BaSr2HfSn2O9 (P3m1, no. 156) by r2SCAN (remark: doubtful) → orientationally averaged effective hole mass (harmonic average) 1.171 m0
Cu2InGaSe2S2 (Fmm2, no. 42) by r2SCAN → orientationally averaged effective hole mass (harmonic average) 0.268 m0, max. Γ phonon freq. (computed cell) 328.7 cm⁻¹, mixing energy relative to Cu2InGaS4 and Cu2InGaSe4 in the I-42m structure 7.098 meV atom⁻¹
MgZn4SSe4 (R3m) by HLE16 → orientationally averaged effective hole mass (harmonic average) 0.579 m0
AsBi3P2 (Cm) by r²SCAN+D3(BJ)-ATM (remark: doubtful) → orientationally averaged effective hole mass (harmonic average) 0.351 m0
Rb4HCl3 (Cmmm, no. 65) by r2SCAN (remark: doubtful) → orientationally averaged effective hole mass (harmonic average) 5.459 m0
Li2MgZrSe4 (P2/m, no. 10) by WC → orientationally averaged effective hole mass (harmonic average) 0.403 m0
AuBS2 (I-42d) by PBEsol → orientationally averaged effective hole mass (harmonic average) 0.594 m0
In3P2Sb (Cm, no. 8) by AK13 → orientationally averaged effective hole mass (harmonic average) 0.169 m0